Calculated properties

Formula	System	Functional	Valence-band maximum (VBM) of the upper half-slab on the absolute vacuum scale [eV]	Conduction band edge of the slab's upper half on the absolute (vacuum) scale [eV]
hydroxylated m-HfO<sub>2</sub>(-111) with terminal and bridging OH coverages of 2.3 and 2.3 nm⁻², respectively	1.31 nm² cell	HSE06//r²SCAN+rVV10	-7.74	-1.76